DFT results

At the r2SCAN+U level, Mn7SiO12 [I41/acd] shows an rms vibrational amplitude of manganese along a single axis at T = 298 K of 0.070 Å, an rms vibrational amplitude of silicon along a single axis at T = 298 K of 0.059 Å and an rms vibrational amplitude of oxygen along a single axis at T = 298 K of 0.078 Å.